Compound; Space group; System; Method; Result
BaRu2BGe2; P4/mmm; -; PET-OMAD-S (machine-learned potential); lowest optical phonon at the zone centre (negative if imaginary) 97.35 cm⁻¹
ZnPt2Si2; C2/m; -; DFT-PBEsol; lowest optical phonon at the zone centre (negative if imaginary) 60.51 cm⁻¹
zirconium molybdate; C2/m; -; r2SCAN+D3(BJ); lowest optical phonon at the zone centre (negative if imaginary) 70.41 cm⁻¹
ordered Ga0.5Al0.5Se; P-6m2; -; DFT (LDA); lowest optical phonon at the zone centre (negative if imaginary) 20.48 cm⁻¹
stannite Cu2CdSiTe4; -; biaxially strained by +1.5% in the (001) plane, cell otherwise fixed; DFT-HSE06; lowest optical phonon at the zone centre (negative if imaginary) 46.84 cm⁻¹
AgCuAsO4; I-4; -; DFT-r2SCAN; lowest optical phonon at the zone centre (negative if imaginary) 77.76 cm⁻¹
Cs2CdZrO4; I-4; -; DFT-HSE06; lowest optical phonon at the zone centre (negative if imaginary) 49.06 cm⁻¹
ordered Sn0.5Ge0.5S0.25Se0.75; Pm; biaxially strained by +3% in the (001) plane, cell otherwise fixed; r2SCAN+rVV10; lowest optical phonon at the zone centre (negative if imaginary) 34.18 cm⁻¹
3R-niobium diselenide; R3m; uniaxial [11-20] strain of -1.5%; r2SCAN+D3(BJ); lowest optical phonon at the zone centre (negative if imaginary) 134.8 cm⁻¹
NiCu2Zn; Fm-3m; -; HISS; lowest optical phonon at the zone centre (negative if imaginary) 169.9 cm⁻¹
NaRhS2; P-3m1; uniaxial [11-20] strain of +2%; r2SCAN+D3(BJ)-ATM; "lowest optical phonon at the zone centre (negative if imaginary) 135.6 cm⁻¹; mean electronic relative permittivity 9.676; long-wavelength refractive index (mean over directions) 3.111"
Ca2BiSb2; Immm; (100)-plane biaxial strain: +1.2%; PET-MAD-S 1.6 (machine-learned potential); lowest optical phonon at the zone centre (negative if imaginary) 52.02 cm⁻¹
wolframite-type scandium tantalate; -; biaxially strained by +1.5% in the (010) plane, cell otherwise fixed; DFT-HSE06; lowest optical phonon at the zone centre (negative if imaginary) 112.0 cm⁻¹
Mo4GaGe; P4/mmm; -; MACE-MPA-0 (machine-learned potential); lowest optical phonon at the zone centre (negative if imaginary) 91.94 cm⁻¹
K2GaF5; P4/mmm; at the lattice parameters of K2AlF5; r2SCAN+D3(BJ)-ATM; "lowest optical phonon at the zone centre (negative if imaginary) 94.20 cm⁻¹; mean electronic relative permittivity 1.917; long-wavelength refractive index (mean over directions) 1.384; birefringence (extraordinary less ordinary index) 0.022"
TiZr2S2Se4; C2/m; (010)-plane biaxial strain: +0.75%; r2SCAN+D3(BJ); lowest optical phonon at the zone centre (negative if imaginary) 20.18 cm⁻¹
ordered MgSe0.5Te0.5; R3m; -; DFT-PBEsol; "lowest optical phonon at the zone centre (negative if imaginary) 44.12 cm⁻¹; mean lattice thermal conductivity at 300 K 9.076 W/(m K); lattice thermal conductivity across the c axis at 300 K 9.819 W/(m K); lattice thermal conductivity along the c axis at 300 K 7.589 W/(m K); mean lattice thermal conductivity at 300 K with a single isotope of each element 9.447 W/(m K)"
BaSrNb2O6; Fm-3m; at 7.5 GPa; PET-OMat-S (machine-learned potential); lowest optical phonon at the zone centre (negative if imaginary) 41.74 cm⁻¹
HgZn3S4; Cm; at 1 GPa; DFT-HSE06; lowest optical phonon at the zone centre (negative if imaginary) 35.81 cm⁻¹
BAl4As4Sb; I-4m2; -; DFT-HSE06; lowest optical phonon at the zone centre (negative if imaginary) 60.75 cm⁻¹
Cr4C5; I4/m; -; DFT-PBEsol; lowest optical phonon at the zone centre (negative if imaginary) 46.74 cm⁻¹
CoPt8; I4/mmm; (001)-plane biaxial strain: +1.5%; DFT-PBEsol; lowest optical phonon at the zone centre (negative if imaginary) 84.11 cm⁻¹
PbLaO2F; P2_1/m; -; SevenNet-0 (machine-learned potential); lowest optical phonon at the zone centre (negative if imaginary) 54.60 cm⁻¹
ordered Cd0.25Zn0.75S0.75Se0.25; R3m; -; DFT-r2SCAN; "lowest optical phonon at the zone centre (negative if imaginary) 41.57 cm⁻¹; mean electronic relative permittivity 5.682; long-wavelength refractive index (mean over directions) 2.384"